Computed values

amorphous InGaZnO4 quenched at 270 K/ps, Zn atom (bonded to 4 O; 2.36 Å from the defect) at interstitial H (charge +1; as a hydroxyl; nearest metals Zn at 2.4 Å, Zn at 2.5 Å, Zn at 2.6 Å, Ga at 2.6 Å and In at 2.6 Å) by r2SCAN (remark: such values missed their lab check; a learned potential made the glass) => quadrupole coupling C_Q of ⁶⁷Zn -27.4 MHz, field-gradient asymmetry η 0.88